α-cristobalite SiO<sub>2</sub>(101) slab bearing 4.9 single silanols (≡Si-OH) per square nanometer of surface, band of the C-C stretch of CH2 bonded to C and Si (mixed with the rock of CH3 bonded to C; C-C stretch of CH3 bonded to C; the lower in wavenumber of 2 such; one mode per cell) at the reacting site after the step O-H* + Si(nPr)(OMe)3 → O-Si(nPr)(OMe)2* + MeOH, A<sub>cell</sub> = 1.6 nm² by rev-vdW-DF2 (remark: not checked against measurements; the product may have lower forms) -> out-of-plane IR intensity per cell 0.1 km/mol
NF3 adsorbed on amorphous InGaZnO4 with 6.9 OH per nm², coverage 0.86 per nm², intact by RPBE-D3//r2SCAN+rVV10 (remark: not checked against measurements; one small patch, and a learned potential made the glass; the surface is metastable, as it has a lower form; at best metastable, as a reacted form is lower in r2SCAN+rVV10) -> adsorption energy E<sub>ads</sub> (negative = exothermic) -0.15 eV